compound; space group; case; method; result
Sc2IrCuAl4; Pm, no. 6; -; r2SCAN; volume 16.7 Å³ per atom
SrSc4Zn5; P4/mmm, no. 123; (110) face, 9.6 Å thick layer; HSE06; work function 3.53 eV
HfTiNbSn; P4mm; -; PBEsol; "elastic constant C13 96.97 GPa; elastic constant C33 190.3 GPa; elastic constant C44 75.00 GPa; Poisson's ratio (Hill average) 0.317; longitudinal speed of sound in a polycrystal 4.565 km/s; transverse speed of sound in a polycrystal 2.364 km/s"
BaAgBi; P-6m2, no. 187; (11-20) face, 7.3 Å thick layer; r2SCAN; density of states within about 0.2 eV of the Fermi level 0.177 states/eV per atom
SrCaF2; R-3m; (11-20) surface, 12.3 Å film; PBEsol; density of states within about 0.2 eV of the Fermi level 0.306 states/eV per atom
Ti3MoRh2; P4/mmm, no. 123; (110) face, 8.8 Å thick layer; vdW-DF3-opt1; density of states within about 0.2 eV of the Fermi level 0.920 states/eV per atom
Hf5TaC6; -; slab cut parallel to the (010) plane, ~15 Å thick ({110} of the parent cubic lattice), outermost C replaced by B; PBEsol; work function 4.28 eV
Zr4InN3; P6_3/mmc, no. 194; substitutional P on the N site (site 2 of 2), on 1 of 18 sublattice sites; TM; density of states within about 0.4 eV of the Fermi level 0.295 states/eV per atom